* Mg3BN3 in No. 123, gold at the magnesium position (Au_{Mg}) (5-fold site), 1/24 substitution: DFT-HSE06 calculated largest gap near EF 1.149 eV, calculated energy gap between occupied and unoccupied states 0.000 eV, maximum local spin moment 0.195 Bohr magnetons
* Mo3ReS6Te2 in No. 1: rVV10 N(E) within ~0.4 eV of EF 0.275 states/eV per atom